According to HSE06 ΔSCF on r2SCAN+rVV10 geometries, a surface O atom (bonded to Ga, and to W of the adsorbate; 0.5 Å below the adsorbate-free surface's top heavy atom) beside the adsorbed product of the step O-H* + WF6 → O-WF5* + HF on amorphous InGaZnO4 with 6.9 OH groups/nm² (surface coverage 0.86 nm⁻²) (remark: its lab check passed, but had no case like this; one small patch, and a learned potential made the glass; the surface is metastable, as it has a lower form; the product may have lower forms) has an O 1s binding energy (referenced to the vacuum level of the adsorbate-free surface, calibrated to one measured line) of 536.76 eV and an O 1s core-level shift with respect to the substrate line of 2.23 eV. At the PBE0-D3(BJ) level, the gas-phase reaction SiH(NMe2)3 → SiH(NMe2)2 + NMe2 shows a length of the Si-N bond to the dissociating ligand before dissociation of 1.720 Å, a total bond order to the leaving ligand (Wiberg-Mayer analysis) of 0.83, a relaxed bond force constant k_relaxed for the bond that dissociates of 409 N/m, a net Bader charge on the leaving group in the reactant of -0.79 e and a bond snapping energy (electronic, unrelaxed fragments) of 400 kJ/mol. At the detailed balance with unit sticking on rev-vdW-DF2 level, SiH3Cl on Si-terminated h-MoSi2(10-11) (remark: this method missed its lab check on binding energies) shows a log10(k_d/s⁻¹) for desorption at 200 °C of 11.8, a log10(k_d/s⁻¹) for desorption at 300 °C of 12.2 and a log10(k_d/s⁻¹) for desorption at 400 °C of 12.5. At the r2SCAN + Landauer transport level, the I1 stacking fault on (0 0 0 1) with displacement vector 1/6[2 0 -2 3] in hcp Ru (remark: this method missed its lab check) shows a specific resistance of 0.208 fΩ m², a mean electron reflection probability of 25.9 % and a Landauer–Büttiker conductance per unit area of 1.240 ×10¹⁵ S/m². According to r2SCAN on r2SCAN+rVV10 geometries, the reaction Si-Si + HF → Si-F + H-Si of one molecule with one Si-Si bond in a-SiC:H (42 at.% H, Si40C44H60) (at a single typical bond 2.4 Å long, where the attacked atom has 1 Si–H, 1 Si–C and 2 Si–Si bonds and the leaving atom has 3 Si–C and 1 Si–Si, its back-bonds at 89°, 111° and 119° to the reacting bond) (remark: not checked against measurements; the glass is a bond-switching model) has a relative energy ΔE of the reactant complex (free gas + empty glass = 0) of -0.33 eV. According to DD-r2SCAN, a Pt(Ga) center in wurtzite gallium nitride (spin-polarized, total moment 2 μB at charge state -1 and 1 μB at charge state -2) (remark: such values missed their lab check) has a luminescence band width at 0 K for capture of a hole by the defect with charge -2 of 0.34 eV. At the r2SCAN+rVV10 level, the reaction Ga(CH3)3(g) + H* → Ga(CH3)2* + CH4(g) (exchange with a surface group; the molecule's C atom bonds to the surface group's H atom, and the rest of the molecule stays on the surface) at a surface N atom on AlN (000-1) face covered with adsorbed hydrogen (θ_H = 0.75 ML, cell area 1.00 nm²) shows a TS distance between the C and H atoms that become bonded of 1.30 Å, a R(Ga-C) in the transition-state geometry, bond broken of 2.37 Å, a R(N-H) in the transition-state geometry, bond broken of 1.49 Å and a ν_i(TS), lower bound of 1098 1/cm. According to transition-state theory on RPBE//r2SCAN+rVV10, the reaction Ge2H6(g) + H* → GeH3* + GeH4(g) (exchange with a surface group; the two bonds swap partners) at a surface Si atom on H-terminated Si(001)-(2×1) with one subsurface P atom directly below the reaction site (2.36 nm² surface cell) (remark: not checked against measurements; a lower path may exist; its electronic state is in doubt) has a log10 of the reaction rate per free site in s⁻¹ from the gas at 1 Torr and 400 °C of -13.1, a log10 of the reaction rate per free site in s⁻¹ from the gas at 1 Torr and 600 °C of -9.3, a log10 of the reaction rate per free site in s⁻¹ from the gas at 1 Torr and 800 °C of -6.8 and a log10 of the reaction rate per free site in s⁻¹ from the gas at 1 Torr and 1000 °C of -5.1. According to r2SCAN+rVV10, the reaction [C4H12NSi]* + CoCp(CO)2 → [C4H12NSi]Co(C5H5)(CO)* + CO (CoCp(CO)2 = dicarbonyl(cyclopentadienyl)cobalt) at a full inhibitor layer of bis(dimethylamino)dimethylsilane (bound by SiMe2(NMe2)2 + H* → SiC4H12N* + C2H7N; 0.7 per nm²) on methylated amorphous SiO2 with 2.8 × 10¹⁴ Si-CH3/cm² and 1.4 × 10¹⁴ OH/cm² (SiOCH model) (1.45 nm² supercell) (remark: not checked against measurements; one patch of a glass that a learned potential made; the slab may have a lower form) has a transition-state energy relative to the separated reactants of 1.21 eV, an activation energy E_a referenced to the adsorbed state of 1.77 eV, a ΔE, separated reactants → adsorbed products of 1.16 eV and an energy of the separated products relative to the separated reactants of 1.19 eV. At the dielectric-dependent range-separated hybrid r2SCAN level, an adatom of F on free-standing monolayer 1T-HfSe2 shows a favoured charge state q for E_F in the middle of the gap of -1 e, a maximum stable charge state of 0.00 e and a q_min (stable charge states) of -1 e. At the r2SCAN + Landauer transport level, manganese on the Al sublattice at the Σ3 (112)[1-10] symmetric tilt grain boundary in RuAl with the CsCl structure (solute coverage 4.59 atoms/nm²) (remark: this method missed its lab check on pure metals' clean boundaries; what a magnetic solute adds depends strongly on the functional; may not be converged) shows a spin-up areal resistance of 2.04 fΩ m² and a spin-down resistance-area product of 1.94 fΩ m². According to LAK on r2SCAN geometries, P63mc ZnO containing 2.6×10²¹ cm⁻³ of Zr_Zn substitutional defects (6.25% of Zn sites) (neutral dopants on a regular lattice, r2SCAN cell of the dopant-free crystal, SOC off) (remark: not checked against measurements) has an electron–dopant scattering potential (rms matrix element × cell volume) for states 0.60 Å⁻¹ apart and 1.05 eV from the band edge of 19 eV Å³.